Computed values

DFT (r2SCAN) run on scandium zirconium oxide Sc2Zr2O7 (#12) finished: electron effective mass = 1.10 m_e